Within BEEF-vdW, Zn4Hg4SeSTe6 [Cm] is found to have a volume of 32.0 A^3/atom.